DFT results

[LDA] monoclinic CoNi7Si2Ge2 (Pm): mean density of states in a window of roughly ±0.4 eV centred on EF = 0.451 states/eV per atom
[GGA-PBEsol] trigonal Ba2Mg6Ga3 (P31m), tin dopant on a gallium site, 1 of 9 replaced: mean density of states in a window of roughly ±0.4 eV centred on EF = 0.653 states/eV per atom
[GGA-PBEsol] tetragonal Ti3Co2 (P4/mmm): calculated Eg = 0.00 eV
[mBEEF] orthorhombic GaAlNAs (Pmn21), (100) surface, 3.5 Å thin film: electron affinity (EA) = 3.52 eV
[GGA-PBEsol] triclinic K3ZnF6 (P-1): mean density of states in a window of roughly ±0.4 eV centred on EF = 0.663 states/eV per atom
[r²SCAN+SOC] Ca2Pt3CuGa4 (P-4m2): mean density of states in a window of roughly ±0.4 eV centred on EF = 0.446 states/eV per atom
[r²SCAN] monoclinic Ba2Mg6In (C2/m), (100) surface, 10.6 Å thin film (remark: doubtful): mean density of states in a window of roughly ±0.2 eV centred on EF = 0.701 states/eV per atom
[r²SCAN+rVV10] cubic FeCo2Ga (Fm-3m), silver dopant on a gallium site, 1 of 8 replaced: mean density of states in a window of roughly ±0.4 eV centred on EF = 0.451 states/eV per atom, spin polarization around the Fermi energy = -25.73 %, cell spin magnetic moment = 43.61 Bohr magnetons, largest single-site spin moment (m_max) = 2.989 Bohr magnetons
[r²SCAN] 3R-LaCuO2, selenium dopant on an oxygen site, 1 of 16 replaced: unit-cell parameter a = 3.888 Å, unit-cell parameter c = 17.22 Å, mean nearest-neighbor distance dNN of the dopant site = 2.085 Å, per-atom volume change ΔV/V0 = 3.853 %
[HSEsol+SOC] AuInSn (F-43m), (110) surface, 11.7 Å film (remark: doubtful: it includes the strain energy of another functional's geometry): surface energy σ = 0.71 J/m²
[HSE] monoclinic SnMoSe4 (Cm), isolated sheet, N = 2 layers: mean density of states in a window of roughly ±0.2 eV centred on EF = 0.269 states/eV per atom
[GGA-PBEsol] Pu2Ni2Sn (P4/mbm) (remark: not the ground state): net magnetic moment μ = 2.02 μB per atom
[vdW-DF2] tetragonal CdHg4SSe4 (I-4m2), (100) surface, 8.6 Å thin film: ionization potential = 5.70 eV
[HSE] cubic ScPtPdIn (F-43m), (110) surface, 9.2 Å thin film (remark: doubtful: it includes the strain energy of another functional's geometry): surface energy σ = 1.21 J/m²
[r²SCAN+D3(BJ)] VPtSe4 (C2/m): net magnetic moment μ = 0.17 μB per atom
[WC] Ba2H3I (P-3m1), (11-20) surface, 8.9 Å film: ionization potential = 3.87 eV